Cd6BeTe7 [R3m] / MACE-MPA-0 (machine-learned potential) / lowest optical phonon at the zone centre (negative if imaginary): 15.71 cm⁻¹
Y3Pt3Sn [Cmcm] / MACE-MPA-0 (machine-learned potential) / lowest optical phonon at the zone centre (negative if imaginary): 36.00 cm⁻¹
CaPdAl2Ge [I4mm] / DFT (PBEsol) / formation energy: -0.71 eV/atom
La2NiO4 [I4/mmm], +1.8% shear strain between [100] and [001] / r2SCAN meta-GGA (remark: not the ground state) / calculated band gap: 0.00 eV [experiment: unstrained La2NiO4 (K2NiF4 type, I4/mmm): band gap 4.0 eV]